Task: estimate the DFT (LDA) result for RbLi4La (space group P6/mmm) (-3% [0001] uniaxial strain) (remark: without LO-TO splitting).
Answer: highest zone-center phonon frequency 309 cm⁻¹

Task: estimate the DFT (LDA) result for ZrSnSe4 (space group P-3m1) (remark: without LO-TO splitting).
Answer: highest zone-center phonon frequency 261 cm⁻¹